{"formula": "Mg2Si", "sg": "#62", "case": "substitutional Pb on the Mg site (Pb_Mg) (12-fold site), on 1 of 16 sublattice sites", "xc": "HSE06", "remark": "doubtful: it includes the strain energy of another functional's geometry", "ΔE_sub [eV]": 1.4}
{"formula": "2H-NbSe2", "case": "substitutional N on the Se site (N_Se), on 1 of 16 sublattice sites", "xc": "MS0", "remark": "doubtful: it includes the strain energy of another functional's geometry", "ΔE_sub [eV]": 0.8}
{"formula": "chalcopyrite ZnSnSb2", "case": "substitutional Pd on the Zn site (Pd_Zn), on 1 of 10 sublattice sites", "xc": "r²SCAN", "remark": "doubtful", "ΔE_sub [eV]": 0.4}
{"formula": "zinc-blende InP", "case": "substitutional Ir on the In site (Ir_In), on 1 of 16 sublattice sites", "xc": "MS1", "ΔE_sub [eV]": 2.2}
{"formula": "BiAs2S4", "sg": "P1", "case": "Te substituting for Bi (site 1 of 2), 1 in 4", "xc": "r2SCAN+rVV10", "ΔE_sub [eV]": 1.8}
{"formula": "Ca2RuNiGe2", "sg": "#115", "case": "substitutional Co on the Ru site (Co_Ru), on 1 of 4 sublattice sites", "xc": "vdW-DF2", "remark": "doubtful: it includes the strain energy of another functional's geometry", "ΔE_sub [eV]": 0.2}
{"formula": "BaSn3S4", "sg": "#6", "case": "substitutional Al on the Sn site (Al_Sn) (site 3 of 3), on 1 of 12 sublattice sites", "xc": "WC", "remark": "doubtful: it includes the strain energy of another functional's geometry", "ΔE_sub [eV]": 0.2}
{"formula": "Y3Zr3TaN8", "sg": "R-3m", "case": "Pb substituting for Zr, 1 in 12", "xc": "SG4", "remark": "doubtful: it includes the strain energy of another functional's geometry", "ΔE_sub [eV]": 6.9}
{"formula": "trigonal Se", "sg": "P3121", "case": "Bi substituting for Se, 1 in 27", "xc": "r²SCAN", "remark": "doubtful: it includes the strain energy of another functional's geometry", "ΔE_sub [eV]": 0.1}
{"formula": "MgLaPd4In2", "sg": "#166", "case": "substitutional Pb on the Mg site (Pb_Mg), on 1 of 4 sublattice sites", "xc": "PET-MAD-S 1.6 (machine-learned potential)", "ΔE_sub [eV]": 1.6}
{"formula": "Co2Pd9Au", "sg": "P4/mmm", "case": "Ni substituting for Co, 1 in 8", "xc": "PBEsol", "ΔE_sub [eV]": -0.1}
{"formula": "In4Ga3As7", "sg": "#8", "case": "substitutional Hg on the In site (Hg_In) (site 3 of 4), on 1 of 12 sublattice sites", "xc": "PET-MAD-S 1.6 (machine-learned potential)", "ΔE_sub [eV]": 1.2}
{"formula": "K2Pb2O3", "sg": "#199", "case": "substitutional Ga on the Pb site (Ga_Pb), on 1 of 8 sublattice sites", "xc": "PBEsol", "ΔE_sub [eV]": -0.2}
{"formula": "Hf5Te4", "sg": "#87", "case": "substitutional Sr on the Hf site (Sr_Hf) (13-fold site), on 1 of 15 sublattice sites", "xc": "SevenNet-l3i5 (machine-learned potential)", "ΔE_sub [eV]": 0.4}
{"formula": "CaRhZn", "sg": "#12", "case": "substitutional Ga on the Zn site (Ga_Zn), on 1 of 12 sublattice sites", "xc": "r²SCAN", "ΔE_sub [eV]": -0.6}
{"formula": "LaCuGa", "sg": "#157", "case": "substitutional Pt on the Cu site (Pt_Cu) (next to 3 Ga and 6 La), on 1 of 18 sublattice sites", "xc": "MACE-MPA-0 (machine-learned potential)", "ΔE_sub [eV]": -2.0}
{"formula": "V3Cr5", "sg": "#65", "case": "substitutional Mn on the vanadium site (Mn_V) (site 1 of 2), on 1 of 12 sublattice sites", "xc": "PET-OMat-S (machine-learned potential)", "ΔE_sub [eV]": -0.1}
{"formula": "InGa4BAs6", "sg": "P-4m2", "case": "Sn substituting for In, 1 in 4", "xc": "HSE06", "ΔE_sub [eV]": 1.3}
{"formula": "Hf2Ti2GeSi7", "sg": "#5", "case": "substitutional Zn on the Ge site (Zn_Ge), on 1 of 4 sublattice sites", "xc": "PBEsol", "ΔE_sub [eV]": 1.0}
{"formula": "KMo2O2Cl7", "sg": "#15", "case": "substitutional Se on the Cl site (Se_Cl) (site 4 of 4), on 1 of 14 sublattice sites", "xc": "TM", "remark": "doubtful: it includes the strain energy of another functional's geometry", "ΔE_sub [eV]": 1.7}
{"formula": "Ag2AsS3", "sg": "#8", "case": "substitutional Cl on the S site (Cl_S) (next to 2 Ag and 2 As), on 1 of 15 sublattice sites", "xc": "PBEsol", "ΔE_sub [eV]": -0.7}
{"formula": "Mg2AgInTe4", "sg": "#121", "case": "substitutional Ge on the In site (Ge_In), on 1 of 4 sublattice sites", "xc": "r²SCAN", "ΔE_sub [eV]": 1.7}
{"formula": "Zr5In", "sg": "P-62m", "case": "Pb substituting for In, 1 in 6", "xc": "MS-B86bl", "remark": "doubtful: it includes the strain energy of another functional's geometry", "ΔE_sub [eV]": 0.2}
{"formula": "RhPd6Ni", "sg": "#123", "case": "substitutional Co on the Rh site (Co_Rh), on 1 of 4 sublattice sites", "xc": "r²SCAN", "remark": "doubtful", "ΔE_sub [eV]": -0.3}
{"formula": "AgCu2I4", "sg": "#82", "case": "substitutional Br on the I site (Br_I), on 1 of 20 sublattice sites", "xc": "PET-OMat-S (machine-learned potential)", "ΔE_sub [eV]": -0.2}
{"formula": "Ba2MgAg7", "sg": "P-4m2", "case": "Au substituting for Mg, 1 in 4", "xc": "optPBE-vdW", "remark": "doubtful: it includes the strain energy of another functional's geometry", "ΔE_sub [eV]": -0.2}
{"formula": "PtTe", "sg": "#166", "case": "substitutional Zr on the Pt site (Zr_Pt), on 1 of 14 sublattice sites", "xc": "optB88-vdW", "remark": "doubtful: it includes the strain energy of another functional's geometry", "ΔE_sub [eV]": -1.0}
{"formula": "cubic AlAs", "case": "substitutional Bi on the As site (Bi_As), on 1 of 27 sublattice sites", "xc": "r²SCAN", "ΔE_sub [eV]": 1.8}
{"formula": "Cu2HgSiSTe3", "sg": "#8", "case": "substitutional Bi on the Hg site (Bi_Hg), on 1 of 4 sublattice sites", "xc": "PET-OMAD-S (machine-learned potential)", "ΔE_sub [eV]": 0.6}
{"formula": "rock-salt PbTe", "case": "substitutional Ta on the Pb site (Ta_Pb), on 1 of 16 sublattice sites", "xc": "HSE06", "remark": "doubtful: it includes the strain energy of another functional's geometry", "ΔE_sub [eV]": 2.7}
{"formula": "layered LiNbO2", "case": "substitutional Sn on the Nb site (Sn_Nb), on 1 of 8 sublattice sites", "xc": "r2SCAN+rVV10", "ΔE_sub [eV]": 6.6}
{"formula": "In3Ga2As2Sb3", "sg": "#160", "case": "substitutional Te on the As site (Te_As) (next to 4 In), on 1 of 8 sublattice sites", "xc": "mBEEF", "remark": "doubtful: it includes the strain energy of another functional's geometry", "ΔE_sub [eV]": 0.3}